compound  space group  case  theory  result
In  P6₃/mmc, no. 194  -  revPBE  density of states within about 0.2 eV of the Fermi level 0.417 states/eV per atom
WCrO4  Cmmm  +1.5% uniaxial strain along [001], other dimensions held  DFT-PBE  magnetic moment 0.00 μB/atom